formula, case, theory, remark, harmonic wavenumber [cm-1]
amorphous SiO2 with 4.1 OH per nm², "band of the bend of OH bonded to Si (mixed with the Si-O stretch of OH bonded to Si; motion of the slab's own bonds; the higher in wavenumber of 2 such; one mode per cell) at the reacting site before the step O-H* + SiHCl3 → O-SiHCl2* + HCl, 1.5 nm² cell", rev-vdW-DF2, "such values missed their lab check in r2SCAN+rVV10; one small patch, and a learned potential made the glass; less sure, as it couples to atoms that were held", 852
(2×1) reconstruction of clean Si(001), "band of the symmetric stretch of H bonded to two Si (one mode per cell) at the reacting site after the step Si2H6(g) → Si2H5* + H* (at the two atoms of one dimer (bare Si and bare Ge)), supercell cross-section 2.4 nm²", DFT-PBEsol, the product may have lower forms, 970
(0001) face of beta-Si₃N₄ carrying 6.0 NH₂ sites and 6.0 NH sites per nm², "band of the C-H stretch of CH3 bonded to N (the 2nd highest in wavenumber of 4 such; one mode per cell) at the reacting site after the step N-H* + Hf(NEtMe)4 → N-Hf(NEtMe)3* + HNEtMe, supercell cross-section 1.5 nm²", DFT-PBEsol, such values missed their lab check in r2SCAN+rVV10; the product may have lower forms, 2997